Computed values

[hybrid DFT (HSE06)] Mg3ZnO4 (R-3m), (01-15) surface, ending in half a plane of Zn over O, from the bulk band edges: valence band maximum below the vacuum level = 6.0 eV
[hybrid DFT (HSE06)] Ni(VO)2(PO4)2(010) (P2_1/c, no. 14), outermost layer a half-occupied layer of O, subsurface V, from the bulk band edges: valence band maximum below the vacuum level = 7.2 eV
[DFT (r2SCAN)] Mg2PN3 (Cmc21), (010) surface, ending in N over Mg2P, from the bulk band edges: valence band maximum below the vacuum level = 4.9 eV
[hybrid DFT (HSE06)] Ti2Ni2GaSb(101) (I-42d, no. 122), outermost layer Ni, subsurface TiSb, Ni and TiGa, from the bulk band edges: valence band maximum below the vacuum level = 4.5 eV
[DFT (r2SCAN)] Mn2GeS4 (Pnma), (010) surface, ending in MnGeS2 over S, from the bulk band edges: valence band maximum below the vacuum level = 5.4 eV
[hybrid DFT (HSE06)] ordered In0.875Al0.125Sb(110) (F-43m, no. 216), outermost layer In4Sb4, subsurface In3AlSb4, from the bulk band edges: valence band maximum below the vacuum level = 4.9 eV
[DFT (r2SCAN)] zircon-type scandium vanadate(110), outermost layer 2 O, subsurface ScV, from the bulk band edges: valence band maximum below the vacuum level = 8.2 eV
[hybrid DFT (HSE06)] CuC5N2H5I(011) (P-1, no. 2), outermost layer H, subsurface H and H, from the bulk band edges: valence band maximum below the vacuum level = 5.1 eV
[hybrid DFT (HSE06)] ZnP4O11 (zinc ultraphosphate) (P-1, no. 2), (01-1) face, outermost layer O (out of 3 O), subsurface 2 O (out of 3 O) and O, from the bulk band edges: valence band maximum below the vacuum level = 10.4 eV
[DFT (r2SCAN)] BaCaCoN2 (C2/m), (010) surface, ending in BaCaCoN2 over BaCaCoN2, from the bulk band edges: valence band maximum below the vacuum level = 2.8 eV
[DFT (r2SCAN)] Y6ZrO12 (R-3), (10-11) surface, ending in O over O and Y, from the bulk band edges: valence band maximum below the vacuum level = 6.0 eV
[r2SCAN+U] MnTiSb2O8(100) (Cmmm, no. 65), outermost layer 2 O, subsurface MnTiSb2O4, from the bulk band edges: valence band maximum below the vacuum level = 6.3 eV
[hybrid DFT (HSE06)] ordered Mg0.75Hg0.25Se(100) (Pmn2_1, no. 31), outermost layer MgHgSe2, subsurface Mg2Se2, from the bulk band edges: valence band maximum below the vacuum level = 6.7 eV
[hybrid DFT (HSE06)] orthorhombic BaCu2S2(100), outermost layer Ba, subsurface S, from the bulk band edges: valence band maximum below the vacuum level = 3.3 eV
[hybrid DFT (HSE06)] Tl3PS4 (Pnma), (001) surface, ending in S over 2 Tl, from the bulk band edges: valence band maximum below the vacuum level = 5.2 eV
[hybrid DFT (HSE06)] Sr6YGa(BO3)6(31-42) (R-3, no. 148), outermost layer Sr (out of Sr3B3O4), subsurface O, a half-occupied layer of O, a half-occupied layer of O, Sr2B3O4 (out of Sr3B3O4) and 2 O, from the bulk band edges: valence band maximum below the vacuum level = 6.6 eV